First-principles data

GeSnO2 in P21/m by DFT (LDA) -> volume 15.1 Å³ per atom